DFT results

Calculations on alpha-Ta5Si3 (I4/mcm) with r²SCAN+rVV10 yield a magnetic moment of 0.0 μB/atom.

Calculations on strontium magnesium molybdate (I4/m) with r²SCAN+U yield a magnetic moment of 0.0 μB/atom.

With r²SCAN+U+rVV10, we obtain for Gd2W4O15 (P21/c) (remark: the magnetic order is undecided) a magnetic moment of 0.0 μB/atom.

With DFT (r2SCAN), we obtain for MoBa3N3 (P6_3/m) a magnetic moment of 0.0 μB/atom.

Calculations on SnPd2Y (Pnma) with DFT (r2SCAN) yield a magnetic moment of 0.0 μB/atom.

With r²SCAN+rVV10, we obtain for PdSbAs (P2_13) a magnetic moment of 0.0 μB/atom.

With hybrid DFT (HSE06), we obtain for LaAsO3 (P2_1/m) a magnetic moment of 0.0 μB/atom.

Calculations on alpha-gadolinium metal with DFT (r2SCAN) yield a magnetic moment of 7.9 μB/atom. In experiments on it, the saturation moment per atom is 7.63 μB (0 K).

With DFT (r2SCAN), we obtain for InPdLi2 (F-43m) a magnetic moment of 0.0 μB/atom.

Calculations on Pd4Lu3 (R-3) with DFT (r2SCAN) yield a magnetic moment of 0.0 μB/atom.

Calculations on Ba8Ga8O19 (C2/m) with DFT (r2SCAN) yield a magnetic moment of 0.0 μB/atom.

With r²SCAN+rVV10, we obtain for potassium tetratitanate (C2/m) a magnetic moment of 0.0 μB/atom.